First-principles data

According to DFT-r2SCAN, a Zn atom (neighbours O at 1.84, 1.86 and 1.89 Å; nearest metal Zn at 2.71 Å; 2.8 Å from the defect) at an O vacancy (charge +2; the missing O was bonded to 1 Ga and 2 Zn; nearest metals Ga at 2.5 Å, Zn at 2.8 Å, Zn at 2.9 Å, In at 3.0 Å and Ga at 3.7 Å) in reduced-density amorphous InGaZnO$_{4}$ (ρ = 4.75 g cm⁻³) (remark: not checked against measurements; a learned potential made the glass; without the cell's charged background, about 0.2 eV higher per unit of positive charge; with the core hole its sign may differ) has a Zn 1s BE shift (initial state only) vs. mean Zn BE of the defect-free film of 0.99 eV and a change in the atom's initial-state Zn 1s binding energy on introducing the defect of 1.15 eV.

According to DFT-r2SCAN, a Zn atom (bonded to 4 O; 3.94 Å from the defect) at interstitial H (charge -1; as a hydroxyl; nearest metals Ga at 2.5 Å, Zn at 2.8 Å, In at 2.9 Å, Ga at 3.0 Å and Zn at 3.3 Å) in amorphous multicomponent oxide with In, Ga and Zn cations in a mole ratio of 1:1:2 (remark: not checked against measurements; a learned potential made the glass; metals trap two of the electrons, and in HSE06 such forms are almost never as stable as charge +1; includes a lasting rearrangement of the glass; without the cell's charged background, about 0.2 eV higher per unit of positive charge; with the core hole its sign may differ) has a Zn 1s BE shift (initial state only) vs. mean Zn BE of the defect-free film of 0.30 eV and a change in the atom's initial-state Zn 1s binding energy on introducing the defect of 0.07 eV.